Calculated properties

Formula	Functional	Calculated bandgap [eV]
teepleite (BClH₄Na₂O₄)	DD-r2SCANH	9.64